First-principles data

Q: What does PBE+U give for O$_{7}$TlV$_{3}$ (space group P2$_{1}$/m)?
A: The lattice constant a is 6.799 angstrom, the lattice parameter b is 3.851 angstrom, the cell parameter along the c axis is 10.72 angstrom and the angle between the a and c axes of the conventional cell is 98.90 °.